Formula	Symmetry	Functional	Result
Al9NiPt3Ti2	R3, #146	DFT-PBEsol	electronic density of states near the Fermi level (within about 0.4 eV) 0.517 states/eV per atom; ΔH_mix relative to PtNiAl3 (P3m1) and PtTiAl3 (P3m1) 54.70 meV per atom
Al4AuBa2Ga3	P-4m2, #115	DFT-HSE06	electronic density of states near the Fermi level (within about 0.4 eV) 0.297 states/eV per atom